At the optB88-vdW level, ordered HfSe$_{1.5}$S$_{1.5}$ (space group Pm, #6) shows a calculated ΔE (lowest direct gap − fundamental gap, free-standing 1L) of 0.12 eV, an ionisation energy of a free-standing layer of 5.447 eV, a vacuum level offset ΔE$_{vac}$ between the two sides of an isolated layer of 0.13 eV, a calculated E$_{g}$(monolayer) − E$_{g}$(bulk) of 0.15 eV and a net magnetic moment per unit area of a freestanding monolayer of 0 μB per nm². At the r2SCAN+rVV10 level, α-As$_{2}$Se$_{3}$ shows a calculated ΔE (lowest direct gap − fundamental gap, free-standing 1L) of 0.20 eV, an ionisation energy of a free-standing layer of 5.68 eV, a vacuum level offset ΔE$_{vac}$ between the two sides of an isolated layer of 0.00 eV, a calculated E$_{g}$(monolayer) − E$_{g}$(bulk) of 0.55 eV and a net magnetic moment per unit area of a freestanding monolayer of 0 μB per nm².